First-principles data

At the r2SCAN level, Ir4Mn (I4/m, no. 87) shows a number of electrons in occupied 3d states per Mn atom of 5.6, a centroid of the occupied Mn 3d PDOS (EF = 0) of -3.01 eV, a number of electrons in occupied 5d states per Ir atom of 7.9 and a centroid of the occupied Ir 5d PDOS (EF = 0) of -3.74 eV.
At the r2SCAN level, Cu7Ag (Fmmm) shows a number of electrons in occupied 3d states per Cu atom of 9.8, a centroid of the occupied Cu 3d PDOS (EF = 0) of -2.90 eV, a number of electrons in occupied 4d states per Ag atom of 9.8 and a centroid of the occupied Ag 4d PDOS (EF = 0) of -5.52 eV.
At the r2SCAN level, Sc2As (P-62m) shows a number of electrons in occupied 3d states per Sc atom of 2.0, a centroid of the occupied Sc 3d PDOS (EF = 0) of -1.69 eV, a number of electrons in occupied 4s states per As atom of 1.5, a centroid of the occupied As 4s PDOS (EF = 0) of -11.65 eV, a number of electrons in occupied 4p states per As atom of 4.0 and a centroid of the occupied As 4p PDOS (EF = 0) of -3.73 eV.
At the r2SCAN+rVV10 level, C4H6Ag2F6O7S2 (P-1) shows a number of electrons in occupied 2p states per O atom of 4.8, a centre of gravity of the occupied O 2p states with respect to the top of the valence band of -4.23 eV, a number of electrons in occupied 3p states per S atom of 1.4, a centre of gravity of the occupied S 3p states with respect to the top of the valence band of -7.09 eV, a number of electrons in occupied 2p states per F atom of 5.1 and a centre of gravity of the occupied F 2p states with respect to the top of the valence band of -6.45 eV.
According to r2SCAN, Al2Ga4La3 (C2/m, no. 12) has a number of electrons in occupied 4p states per Ga atom of 2.3, a centroid of the occupied Ga 4p PDOS (EF = 0) of -2.11 eV, a number of electrons in occupied 3p states per Al atom of 2.1 and a centroid of the occupied Al 3p PDOS (EF = 0) of -2.24 eV.
According to r2SCAN+rVV10, SnAc2Br8 (C2/m, no. 12) has a number of electrons in occupied 4p states per Br atom of 5.3 and a centre of gravity of the occupied Br 4p states with respect to the top of the valence band of -2.24 eV.
According to r2SCAN+rVV10, C7H8N2O3 (Pnma, no. 62) has a number of electrons in occupied 2p states per C atom of 2.7, a centre of gravity of the occupied C 2p states with respect to the top of the valence band of -5.72 eV, a number of electrons in occupied 1s states per H atom of 0.6, a centre of gravity of the occupied H 1s states with respect to the top of the valence band of -6.57 eV, a number of electrons in occupied 2p states per O atom of 4.3 and a centre of gravity of the occupied O 2p states with respect to the top of the valence band of -4.53 eV.
At the r2SCAN+rVV10 level, Sm2CeCs2S6 (C2/m, no. 12) shows a number of electrons in occupied 5p states per Cs atom of 6.0, a centre of gravity of the occupied Cs 5p states with respect to the top of the valence band of -7.48 eV, a number of electrons in occupied 5d states per Ce atom of 2.1, a number of electrons in occupied 4f states per Ce atom of 1.0, a centre of gravity of the occupied Ce 4f states with respect to the top of the valence band of -0.49 eV and a number of electrons in occupied 5d states per Sm atom of 1.8.
At the r2SCAN+rVV10 level, C11H7O3Re (P-1, no. 2) shows a number of electrons in occupied 2p states per O atom of 4.5 and a centre of gravity of the occupied O 2p states with respect to the top of the valence band of -5.62 eV.
At the r2SCAN level, ScBC (P63/mmc) shows a number of electrons in occupied 3d states per Sc atom of 2.0, a centroid of the occupied Sc 3d PDOS (EF = 0) of -3.48 eV, a number of electrons in occupied 2p states per B atom of 2.4, a number of electrons in occupied 2p states per C atom of 3.3 and a centroid of the occupied C 2p PDOS (EF = 0) of -6.58 eV.
According to r2SCAN+rVV10, C6H8AgIN2 (P-1, no. 2) has a number of electrons in occupied 1s states per H atom of 0.6, a centre of gravity of the occupied H 1s states with respect to the top of the valence band of -6.34 eV, a number of electrons in occupied 5p states per I atom of 5.5 and a centre of gravity of the occupied I 5p states with respect to the top of the valence band of -1.81 eV.
According to r2SCAN, LaIrGa2 (P21/m) has a number of electrons in occupied 4s states per Ga atom of 1.1, a centroid of the occupied Ga 4s PDOS (EF = 0) of -6.69 eV, a number of electrons in occupied 4p states per Ga atom of 2.0 and a centroid of the occupied Ga 4p PDOS (EF = 0) of -3.06 eV.